Computed values

A Si atom (in C3H9Si; bonded to 3 C, and to Ir of the surface) of reacted SiHMe3 (split into C3H9Si (on Ir) and H (on Ir)) on adsorbate-free Ir(111) (coverage 0.98 per nm²) was studied in r²SCAN+rVV10 (remark: other products may be lower), where its bond distance R(Si–C) equals 1.88 Å, its Si–Ir bond length to the surface equals 2.43 Å and its height above the topmost non-hydrogen atom of the adsorbate-free surface equals 2.6 Å.